Simulation summary

Compound	Symmetry	System	Theory	Result
ordered Mg0.25Hg0.75Te	P-43m	-	DFT-r2SCAN	highest zone-center phonon frequency of the computed cell 242.1 cm⁻¹; mixing energy relative to HgTe and MgTe in the F-43m structure 12.12 meV atom⁻¹
HfZnO3	R3c	+1.5% uniaxial strain along [1-100]	DFT-r2SCAN	E_strain 1.807 meV atom⁻¹; σ_uniaxial (tensile > 0) 3.344 GPa